Calculated properties

HSE06@PBE gives the (0001) surface of corundum-type In2O3 (R-3c) (14.6 Å film) an E_vac − E_CBM of 4.90 eV. When In2O3 (Ia-3) is measured, the electron affinity is 4.5 eV.

PBE+D3(BJ) predicts that the (110) facet of HP3-silicon disulfide (d_slab = 10.0 Å) has an E_vac − E_CBM of 4.30 eV.